RbSO2F [No. 11], element: F, hole: whole
functional: HSE06, with a whole hole
first inflection of the F K edge in HSE06: 684.9 eV
first peak of the F K edge in HSE06: 685.3 eV
cross-section at the first peak of the F K edge in HSE06: 0.63 Mb
tallest peak of the F K edge in HSE06: 685.3 eV